DFT results

[r2SCAN+rVV10] C12H12Cl2N2O4S in P-1, triclinic: effective mass of conduction electrons along a direction inclined 21° to the reciprocal lattice vector a* = 4.2 m_e, effective electron mass along a direction 20° from [010] = 9.8 m_e
[r2SCAN+rVV10] BeHgTe2 in Cm, monoclinic: E_f = -0.28 eV/atom
[r2SCAN] YFe2Co in R-3m: density of states at the Fermi level = 0.46 per eV per atom
[r2SCAN] As8AuPd3 in R-3, rhombohedral: palladium 4d density of states at the Fermi energy per eV per palladium atom = 0.26, gold 5d density of states at the Fermi energy per eV per gold atom = 0.20, arsenic 4s density of states at the Fermi energy per eV per arsenic atom = 0.068, arsenic 4p density of states at the Fermi energy per eV per arsenic atom = 0.27
[HSE06] O8RuTi3 in Immm, orthorhombic: calculated bandgap = 1.50 eV
[r2SCAN] CeHfO8Sr4 in P2/m, monoclinic: average QTAIM charge of Sr = 1.57 e, average QTAIM charge of Ce = 2.29 e, average QTAIM charge of Hf = 2.67 e, average QTAIM charge of O = -1.41 e
[r2SCAN+rVV10 shifted to the HSE06 gap] C12H7ClFN3 in P-1, triclinic: refractive index n at 28° from [010] (λ = 589 nm) = 1.53, refractive index at 589 nm for light polarized at 30° to a = 1.99, principal refractive index at 589 nm (axis inclined 11° to c) = 2.52
[r2SCAN] In9Rh2 in P21/c, monoclinic: average atomic basin volume of rhodium from Bader analysis = 20.5 Å3, average atomic basin volume of indium from Bader analysis = 22.2 Å3